Calculated properties

- beta-Ga2O3 [C2/m, #12]: r2SCAN direction-averaged CLTE at 300 K (full QHA with r2SCAN) 5.2 ppm/K, fraction of the positive contribution to thermal expansion canceled by modes with negative Grüneisen parameters at 300 K (r2SCAN) 4 % [measured: linear thermal expansion coefficient 7 10⁻⁶/K]
- RhMgTe [F-43m, #216]: r2SCAN+rVV10 mass density 7.11 g cm⁻³, cohesive energy 3.97 eV/atom, N(EF) 0.48 per eV per atom
- HgAg2SiTe4 [Pc, #7]: r2SCAN formation enthalpy -0.14 eV/atom
- LuLa3SrSi3O13(011) [P21, #4]: r2SCAN γ_surf 1.24 J/m²
- Ga3ZnAu3 [R3m, #160], start: r²SCAN: G0W0 from r2SCAN inelastic lifetime τ of 2 eV electrons in the G0W0 approximation 13.9 fs, G0W0 electron inelastic scattering length at 2 eV 12.4 nm, G0W0 hole lifetime at 2 eV 10.6 fs, inelastic scattering length of holes at 2 eV in the G0W0 approximation 9.1 nm, G0W0 electron inelastic scattering length at 5 eV 2.7 nm
- Sc3ZrON3 [P4mm]: r2SCAN formation enthalpy -2.41 eV/atom
- BiTl9Te6 [I4/m, #87], temperature: 600, bands: hse06, doping: 21: Boltzmann transport with scattering in proportion to the density of states (r2SCAN's bands fitted to HSE06's, with spin-orbit coupling) thermopower at 600 K for electron doping of 10²¹ cm⁻³ in the DOS scattering model -11 uV/K, p-type Seebeck coefficient S (p = 10²¹ cm⁻³, T = 600 K, τ⁻¹ ∝ DOS) 3 uV/K
- TaTiO3N(11-1) [P21, #4]: r2SCAN γ_surf 1.26 J/m²
- Ca3OsN3 [Cmcm], (010) surface: r2SCAN γ_surf 0.67 J/m²
- AgKSe2 [P4/mbm, #127]: r2SCAN+rVV10 average volume per atom 26.9 Å^3/atom
- HfInCuSe3 [Cmcm, #63]: r2SCAN+rVV10 G 26 GPa, Young's modulus 66 GPa
- Al2Zn2Y3Si4P [R3m, #160]: Meep, on r2SCAN WGP extinction ratio at 365 nm 38.8 dB, optical transmission through the wire-grid polarizer (WGP) at 365 nm 63 %
- Zn5Te4Se [P3m1, #156]: DD-r2SCANH with spin-orbit coupling lowest direct band-to-band transition energy minus band gap in DD-r2SCANH 0.00 eV
- SnZrO4 [P2/c, #13], temperature: 300: r2SCAN lattice contribution to the c-axis thermal conductivity at 300 K from Boltzmann transport theory at the r2SCAN level 13.17 W/m-K
- V3Bi2K3O12(110) [C2/c, #15]: r2SCAN γ_surf 0.44 J/m²
- ZnTl2SiTe4 [I-42m, #121]: r2SCAN+rVV10 average volume per atom 30.2 Å^3/atom